compound  space group  system  functional  remark  result
Ag2W2O7  P-1  O vacancy defect (Vac_{O}), Wyckoff site 2i, x = 0.17, y = 0.51, z = 0.7  DD-RSH-CAM  further charges may be stable  (+2/0) charge transition level above the VBM 2.83 eV; (+2/0) charge transition level below the CBM 1.15 eV
Ag3Sn0.5Sb0.5  Pmmn  randomly substituted solid solution  r²SCAN  -  volume per atom 19.1 Å³/atom
ordered In0.25Al0.75N  Cm  Al vacancy defect (Vac_{Al}), 2a site at (0.75, 0, 0.09)  r²SCAN with HSE06 band edges  further charges may be stable  number of unpaired spins in charge state +3 0.00; number of unpaired spins in charge state +2 1; number of unpaired spins in charge state 0 3; number of unpaired spins in charge state -1 2; number of unpaired spins in charge state -2 1; number of unpaired spins in charge state -3 0.00
4H-SiC  -  Al–As defect pair (Al_{Si}–As_{Si})  HSE06  shallow levels aren't counted  only stable charge state 0 e
Bi14Mo5O36  C2  (100) face, top layer O, then BiO, from the bulk band edges  HSE06  -  E_vac − E_VBM 7.14 eV
Bi4FeS7  C2/m  -  r²SCAN  -  magnetic moment per atom 0.00 Bohr magnetons per atom
MgBeS2  I-42d  (102) face, top layer S, then Mg2Be2S2  r²SCAN  -  specific surface energy 0.63 J m-2
BaAg2CuV2O8  P-1  neutral O vacancy defect (Va_{O}), Wyckoff 2i, x = 0.27, y = 0.15, z = 0.11, oxygen-rich growth  r²SCAN  -  defect formation energy (no ionic relaxation) 4.37 eV